DFT results

Q: What does r²SCAN give for PtCu₃ (I4/mmm)?
A: The average interband dielectric loss factor ε″ over the 800–2500 nm band is 26.

Q: What does r2SCAN+U give for Cu₃Zn₃(AsO₄)₄ (P2₁/c)?
A: The calculated bandgap is 1.99 eV.